With r2SCAN+rVV10, we obtain for the reaction WCl4* → WCl3* + Cl* (further dissociation; following WCl5 → WCl4* + Cl*; the grafted W is bonded to four Co of the surface) on bare Co(0001) (0.84 nm² cell) a zero-point correction to the activation barrier of -0.01 eV and a zero-point correction to the reaction energy of 0.00 eV.